Crystal	System	Method	Remark	⁷¹Ga quadrupolar coupling constant C_Q [MHz]
amorphous InGaZnO4 with a low mass density of 4.75 g cm⁻³	Ga atom (bonded to 4 O; 3.98 Å from the defect) at an O vacancy (charge +2; the missing O was bonded to 1 In, 1 Ga and 1 Zn; nearest metals In at 2.3 Å, Zn at 2.4 Å, Ga at 2.7 Å, Zn at 2.9 Å and Zn at 3.5 Å)	LAK on r2SCAN geometries	such values missed their lab check; a learned potential made the glass; includes a lasting rearrangement of the glass	-17.4